HSE gives Se on Ga's site in free-standing monolayer GaSe a favoured charge state q for EF in the middle of the gap of -1 e, a highest accessible stable charge state q of 1 e and a q_min (stable charge states) of -1 e.
HSE predicts that an adatom of Cu on free-standing monolayer 2H-WS2 has a favoured charge state q for EF in the middle of the gap of 1 e, a highest accessible stable charge state q of 1 e and a q_min (stable charge states) of 0.00 e.
r2SCAN+rVV10 predicts that Au on W's site in free-standing monolayer 2H-WSe2 has a favoured charge state q for EF in the middle of the gap of 0.00 e.
dielectric-dependent range-separated hybrid r2SCAN predicts that Pd_Mo defect in a free-standing 2H-MoSe2 monolayer (remark: a charge is only barely stable) has a favoured charge state q for EF in the middle of the gap of 0.00 e, a highest accessible stable charge state q of 1 e and a q_min (stable charge states) of -2 e.